Pt atom dissolved interstitially in amorphous Si2N2O, net charge +3, mean of per-cell minimum-energy sites by r²SCAN (remark: a learned potential made the glass; charge or spin leaves the guest in some cells; the guest binds to a flaw of the glass in some cells) → q_Bader(Pt) 0.83 e, net spin moment 1 μ_B
Pt(111) slab with a p(2×2) array of O adatoms in threefold fcc positions (¼ monolayer), surface Pt atom (bonded to 9 Pt, and to C of the adsorbate; 1.0 Å below the adsorbate-free surface's top heavy atom) beside the adsorbed product of the step RuCp2 → C10H9Ru* + H* (RuCp2 dissociates at a C-H bond of a ring), 0.94 nm⁻² coverage by r2SCAN on r2SCAN+rVV10 geometries (remark: the program warned about the relaxation's electronic state; the product may have lower forms) → ground-state q_Bader(Pt) 0.09 e, Pt Bader charge (core-hole state, incl. hole charge) 0.11 e